{"formula": "Pca2_1 ZrO2 (100) slab in vacuum (6 cation layers)", "case": "polar axis ∥ c, uncapped, 1×2 cell, Zr-site Ga doping in the surface cation plane, 2 Ga and 1 O vacancy per 51 Å²", "xc": "r²SCAN+rVV10", "remark": "not checked against measurements; the doped film is only metastable", "average effective coordination number of Ga": 4.25, "average bond length d_avg at the Ga site [Å]": 1.896, "mean QTAIM charge of Ga [e]": 1.91, "nearest-neighbor Ga–Ga distance [Å]": 3.63, "minimum distance between Ga and the oxygen vacancy [Å]": 2.54, "average change in bond vectors far from the dopants [Å]": 0.01}